With LDA, we obtain for Pb2TeSe (P4/mmm) (remark: doubtful: it includes the strain energy of another functional's geometry) a ΔH_mix relative to PbSe (Fm3̄m) and PbTe (Fm3̄m) of 34.36 meV atom⁻¹.
With LDA, we obtain for Pb4TeSe3 (Pm-3m) (remark: doubtful: it includes the strain energy of another functional's geometry) a ΔH_mix relative to PbSe (Fm3̄m) and PbTe (Fm3̄m) of 27.48 meV atom⁻¹.